Calculated properties

At the HSE06 + spin-orbit coupling level, electron transport in LiSbO3 [Pnna] shows a thermoelectric power at 600 K and a carrier density of 1e+18 cm⁻³ of -476 μV/K, a thermoelectric power at 600 K and a carrier density of 1e+19 cm⁻³ of -281 μV/K and a thermoelectric power at 600 K and a carrier density of 1e+20 cm⁻³ of -112 μV/K.

According to HSE06 + spin-orbit coupling, electrons in SrV2O6 [C222] has a thermoelectric power at 600 K and a carrier density of 1e+18 cm⁻³ of -759 μV/K, a thermoelectric power at 600 K and a carrier density of 1e+19 cm⁻³ of -561 μV/K, a thermoelectric power at 600 K and a carrier density of 1e+20 cm⁻³ of -364 μV/K and a thermoelectric power at 600 K and a carrier density of 1e+21 cm⁻³ of -172 μV/K.

According to r2SCAN + spin-orbit coupling, electron transport in Sr3Sn2O7 [Cmcm] has a thermoelectric power at 600 K and a carrier density of 1e+18 cm⁻³ of -476 μV/K, a thermoelectric power at 600 K and a carrier density of 1e+19 cm⁻³ of -281 μV/K and a thermoelectric power at 600 K and a carrier density of 1e+20 cm⁻³ of -114 μV/K.

According to HSE06 + spin-orbit coupling, p-type carriers in Lu3TlC [Pm-3m] has a thermoelectric power at 600 K and a carrier density of 1e+18 cm⁻³ of -53 μV/K, a thermoelectric power at 600 K and a carrier density of 1e+19 cm⁻³ of -49 μV/K, a thermoelectric power at 600 K and a carrier density of 1e+20 cm⁻³ of 11 μV/K and a thermoelectric power at 600 K and a carrier density of 1e+21 cm⁻³ of 70 μV/K.

According to r2SCAN + spin-orbit coupling, p-type carriers in Y2GeO4(CO3) [P-1] (remark: The holes are so heavy that they may hop rather than move in bands, which the calculation assumes) has a thermoelectric power at 600 K and a carrier density of 1e+18 cm⁻³ of 778 μV/K, a thermoelectric power at 600 K and a carrier density of 1e+19 cm⁻³ of 580 μV/K, a thermoelectric power at 600 K and a carrier density of 1e+20 cm⁻³ of 381 μV/K and a thermoelectric power at 600 K and a carrier density of 1e+21 cm⁻³ of 176 μV/K.

At the r2SCAN + spin-orbit coupling level, p-type carriers in BaCa2Si3O9 [P-1] shows a thermoelectric power at 600 K and a carrier density of 1e+18 cm⁻³ of 740 μV/K, a thermoelectric power at 600 K and a carrier density of 1e+19 cm⁻³ of 542 μV/K, a thermoelectric power at 600 K and a carrier density of 1e+20 cm⁻³ of 342 μV/K and a thermoelectric power at 600 K and a carrier density of 1e+21 cm⁻³ of 128 μV/K.

According to r2SCAN + spin-orbit coupling, p-type carriers in AgZn2GaS4 [I-42m] has a thermoelectric power at 600 K and a carrier density of 1e+18 cm⁻³ of 741 μV/K, a thermoelectric power at 600 K and a carrier density of 1e+19 cm⁻³ of 543 μV/K, a thermoelectric power at 600 K and a carrier density of 1e+20 cm⁻³ of 348 μV/K and a thermoelectric power at 600 K and a carrier density of 1e+21 cm⁻³ of 168 μV/K.

At the r2SCAN + spin-orbit coupling level, p-type carriers in Cs2PoBr6 [Fm-3m] shows a thermoelectric power at 600 K and a carrier density of 1e+18 cm⁻³ of 748 μV/K, a thermoelectric power at 600 K and a carrier density of 1e+19 cm⁻³ of 550 μV/K, a thermoelectric power at 600 K and a carrier density of 1e+20 cm⁻³ of 351 μV/K and a thermoelectric power at 600 K and a carrier density of 1e+21 cm⁻³ of 147 μV/K.